DFT results

1. Si (Fd-3m, no. 227), relaxed [100] tensile loading at a fixed hydrostatic pressure of 4 GPa, with the pressurized crystal as the stress and strain reference: r2SCAN meta-GGA volume change (at 1% tensile strain) 0.4 %, volume change (at 2.5% tensile strain) 1.0 %, volume change (at 5% tensile strain) 2.2 %, volume change (at 7.5% tensile strain) 3.4 %, volume change (at 10% tensile strain) 4.7 %, volume change (at 12.5% tensile strain) 6.0 %